First-principles data

When ordered In1.75Ga0.25Bi (space group C2/m, monoclinic) is calculated with r2SCAN+rVV10, the states at the Fermi level per eV per atom of its element (In 5s) is 0.13, the states at the Fermi level per eV per atom of its element (In 5p) is 0.26, the states at the Fermi level per eV per atom of its element (Ga 4s) is 0.052, the states at the Fermi level per eV per atom of its element (Ga 4p) is 0.45, the states at the Fermi level per eV per atom of its element (Bi 6s) is 0.051 and the states at the Fermi level per eV per atom of its element (Bi 6p) is 0.37.
We ran DFT-r2SCAN on Mn2TaGa (space group Fm-3m, cubic) and found that its states at the Fermi level per eV per atom of its element (Mn 3d) is 0.81, its states at the Fermi level per eV per atom of its element (Ta 5d) is 0.53, its states at the Fermi level per eV per atom of its element (Ga 4s) is 0.021 and its states at the Fermi level per eV per atom of its element (Ga 4p) is 0.25.
We ran DFT-r2SCAN on Au8InSi2 (space group C2/m, monoclinic) and found that its states at the Fermi level per eV per atom of its element (Au 5d) is 0.094, its states at the Fermi level per eV per atom of its element (In 5s) is 0.10, its states at the Fermi level per eV per atom of its element (In 5p) is 0.38 and its states at the Fermi level per eV per atom of its element (Si 3p) is 0.42.
We ran DFT-r2SCAN on Sc6As3TeS2 (space group C2/m, monoclinic) and found that its states at the Fermi level per eV per atom of its element (Sc 3d) is 0.67, its states at the Fermi level per eV per atom of its element (As 4s) is 0.003, its states at the Fermi level per eV per atom of its element (As 4p) is 0.062, its states at the Fermi level per eV per atom of its element (Te 5s) is 0.003, its states at the Fermi level per eV per atom of its element (Te 5p) is 0.085 and its states at the Fermi level per eV per atom of its element (S 3p) is 0.052.
We ran DFT-r2SCAN on Ag3Mg2SnS6 (space group C2/m, monoclinic) and found that its states at the Fermi level per eV per atom of its element (Ag 4d) is 0.46, its states at the Fermi level per eV per atom of its element (Sn 5s) is 0.016, its states at the Fermi level per eV per atom of its element (Sn 5p) is 0.034 and its states at the Fermi level per eV per atom of its element (S 3p) is 0.70.
When Sr2LaAl2Sb4 (space group C2/m, monoclinic) is calculated with r2SCAN+rVV10, the states at the Fermi level per eV per atom of its element (Sr 4d) is 0.39, the states at the Fermi level per eV per atom of its element (La 5d) is 1.08, the states at the Fermi level per eV per atom of its element (La 4f) is 0.075, the states at the Fermi level per eV per atom of its element (Al 3p) is 0.21, the states at the Fermi level per eV per atom of its element (Sb 5s) is 0.015 and the states at the Fermi level per eV per atom of its element (Sb 5p) is 0.10.
When NiPt12In3 (space group P4/mmm) is calculated with DFT-r2SCAN, the states at the Fermi level per eV per atom of its element (Ni 3d) is 0.88, the states at the Fermi level per eV per atom of its element (Pt 5d) is 0.89, the states at the Fermi level per eV per atom of its element (In 5s) is 0.12 and the states at the Fermi level per eV per atom of its element (In 5p) is 0.092.
When Sr2Ir3 (space group Cmce, orthorhombic) is calculated with DFT-r2SCAN, the states at the Fermi level per eV per atom of its element (Sr 4d) is 0.12 and the states at the Fermi level per eV per atom of its element (Ir 5d) is 0.75.
We ran r2SCAN+rVV10 on Nb2WS6 (space group C2/m, monoclinic) and found that its states at the Fermi level per eV per atom of its element (W 5d) is 0.77, its states at the Fermi level per eV per atom of its element (Nb 4d) is 0.51 and its states at the Fermi level per eV per atom of its element (S 3p) is 0.19.
We ran DFT-r2SCAN on Sr2Ag6Zn (space group P-3m1, trigonal) and found that its states at the Fermi level per eV per atom of its element (Sr 4d) is 0.50, its states at the Fermi level per eV per atom of its element (Ag 4d) is 0.034 and its states at the Fermi level per eV per atom of its element (Zn 3d) is 0.004.
When NbVGeC (space group P-3m1, trigonal) is calculated with DFT-r2SCAN, the states at the Fermi level per eV per atom of its element (Nb 4d) is 0.57, the states at the Fermi level per eV per atom of its element (V 3d) is 1.05, the states at the Fermi level per eV per atom of its element (Ge 4s) is 0.039, the states at the Fermi level per eV per atom of its element (Ge 4p) is 0.22 and the states at the Fermi level per eV per atom of its element (C 2p) is 0.088.
We ran DFT-r2SCAN on BaIrGa (space group P63/mmc) and found that its states at the Fermi level per eV per atom of its element (Ba 5d) is 0.27, its states at the Fermi level per eV per atom of its element (Ir 5d) is 0.30, its states at the Fermi level per eV per atom of its element (Ga 4s) is 0.040 and its states at the Fermi level per eV per atom of its element (Ga 4p) is 0.38.